DFT results

compound; symmetry; case; functional; nearest-neighbour distance of Mg at the site closest to the fault plane [Å]; distance between Mg and its closest neighboring atom, far from the fault [Å]; relaxation volume far from the fault [Å3]
Hf; P63/mmc; Mg on Hf's site at the I2 stacking fault on (0001); r2SCAN meta-GGA; 3.183; 3.135; -1.6